[GGA-PBEsol] Ca3MgHg4As4 (P1) (remark: doubtful: the cell and its end members may not have kept one structure): mixing energy relative to CaHgAs and MgHgAs in the C2/m structure = 24.91 meV per atom